DFT results

crystal, case, method, remark, bond length d(Cl-W) [Å], z coordinate relative to the highest non-hydrogen atom of the slab without adsorbate [Å]
bare Mo(110), "Cl atom (bonded to W) of intact adsorbed WCl5, coverage 0.89 per nm²", r²SCAN+rVV10, "at best metastable, as a reacted form is lower", 2.39, 4.6